Computed values

[r²SCAN+rVV10] a single Mo adatom on Ru(0001) with a quarter monolayer of I (remark: the slab's magnetism may be an artefact; the added element's arrangement is assumed): distance to the closest Ru atom at the energetically most favorable site = 2.28 Å, adsorption height at the most stable site, measured from the clean surface's topmost atom = -0.53 Å, Bader charge in the ground-state adsorption site = 0.55 e, unsigned Hirshfeld spin moment of the adatom in its ground-state adsorption site = 0.00 μB
[rev-vdW-DF2] V/RuAl(110) (single adatom, bare surface) (remark: functionals disagree on its spin): distance to the closest Ru atom at the transition state for the easiest surface hop = 2.09 Å, vertical distance above the clean surface's outermost atom at the saddle of the minimum-barrier hop = 1.83 Å, net Bader charge at the saddle point of the lowest-energy hopping path = 0.50 e, absolute Hirshfeld spin moment of the adatom at the saddle point of the easiest hop = 2.14 μB